Crystal & Symmetry & System & Method & Total magnetic moment per atom [μB per atom] \\
\hline
IrMnP & P-62m, No. 189 & - & HSE12s & 1.5 \\
MnPdSb4 & P2/m, No. 10 & parallel spin alignment & PBEsol & 0.2 \\
FePtNi3 & Imm2 & - & HSE03 & 1.3 \\
Ca2CuFeO4 & C2/m, No. 12 & pressure: 4.5 GPa & r²SCAN & 0.0 \\
Au6MnZn & C2/m, No. 12 & - & PBEsol & 0.5 \\
YCrFeCoC & Pmmm & - & optPBE-vdW & 0.4 \\
CoFePt & P63/mmc, No. 194 & pressure: 1.5 GPa & PBEsol & 1.6 \\
AsNi2O8Sb & Imm2, No. 44 & - & r²SCAN & 0.2 \\